anatase titanium dioxide, interstitial Cu diffusion, charge state +2, unpaired electrons: 1 by HSE06 (remark: this method missed its lab check) → migration energy for three-dimensional diffusion 0.97 eV
BiInO2 in P63/mmc, (10-11) surface, outermost layer half a plane of In, subsurface O by r2SCAN → mean of the two principal surface stresses (tension positive) 1.2 N/m
rock-salt CaSe in Fm-3m, Ca vacancy, in the growth that favours it most by r2SCAN+rVV10 with HSE06 band edges → defect formation energy at the valence band maximum (q = -1) 3.03 eV, defect formation energy at the valence band maximum (q = -2) 3.87 eV
CuGePS in R3m by r2SCAN → formation energy per atom -0.29 eV per atom
Sr(SCN)2 in C2/c, S on N's site by r2SCAN with HSE06 band edges → (2-/3-) CTL above the VBM 4.90 eV, (2-/3-) CTL below the CBM 0.11 eV
MgHg2Te3 in Cmc21, (110) surface, outermost layer MgHgTe2, subsurface MgHgTe2, from the bulk band edges by HSE06 → valence band maximum below the vacuum level 5.59 eV
magnesium sulfate in Cmcm, substitutional Li impurity at the Mg site by r2SCAN with HSE06 band edges (remark: further charges may be stable) → FWHM at 300 K of the luminescence from electron capture by a centre of charge 0 0.98 eV
Pb3SnTe4 in P4/mmm, (001) surface, ending in PbTe over PbTe and PbTe, from the bulk band edges by HSE06 → valence band maximum below the vacuum level 4.24 eV